Simulation summary

[r²SCAN molecular dynamics] initially clean Si(100)-p(2×2) (asymmetric dimers) with 6.8 H/nm² added, recoil ejection of SiH from the surface, whole SiH group kicked along the outward surface normal, 3 Si–Si bonds to the surface, group's Si atom 1.40 Å below the topmost atom, 1.18 nm² cell, 0 K (remark: not checked against measurements): estimated outward kinetic energy E_k retained by SiH after ejection by a recoil of 9.627 eV = 0.01 eV, estimated outward kinetic energy E_k retained by SiH after ejection by a recoil of 9.929 eV = 0.47 eV